First-principles data

PrNiSn3 (Cmmm), (111) surface, no spin | r²SCAN | γ_surf: 0.95 J m⁻²
MnHfO₃ (R3̄) | r2SCAN+U | largest atomic magnetic moment: 4.23 Bohr magnetons | magnetization: 0.00 T | E(lowest non-FM order) − E(FM): -12 meV per magnetic atom
TeS2 (P-3m1) | rev-vdW-DF2 | mass density: 4.36 g/cm³ | formation energy ΔEcp relative to the most competing phases: 26 meV/atom
IrSbTe (P2₁3) | r2SCAN+rVV10 | G: 91 GPa | Young's modulus: 224 GPa
Co3Ni2Al4Si2 (Immm) | r²SCAN | ΔEf: -0.48 eV/atom
TeClF5 (P1), (2-12) surface | r2SCAN+rVV10 | γ_surf: 0.15 J m⁻²
CsLiB₂C₁₄ (P6̄m2) | r²SCAN | average volume per atom: 12.1 A^3/atom
CuCd₂GaS₄ (P2) | HSE | calculated Eg: 1.32 eV
SrSn3O4 (P-62c) | r²SCAN | mass density: 5.80 g/cm³ | formation energy ΔEcp relative to the most competing phases: 72 meV/atom | atomisation energy per atom: 4.70 eV/atom
Cs₂S₂ (dicesium disulfide) (Pbam) | r2SCAN+rVV10 | ΔEf: -1.16 eV/atom
InAlSi₂Se₄S₂ (I4/mcm) | HSE06 with spin-orbit coupling | minimum direct gap minus fundamental gap from HSE06 with spin-orbit coupling: 0.65 eV | spin–orbit lowering of the HSE06 gap Eg: 0.01 eV
Na14Cd3Sb4O20 (P-1), element: Na | r²SCAN | binding energy of the most weakly bound Na atom: 1.10 eV | extraction voltage of the most weakly bound Na atom: 1.10 V | decrease in cell volume on removing the least strongly bound Na atom: 17.0 Å3 | voltage for removal of the first Na atom: 1.10 V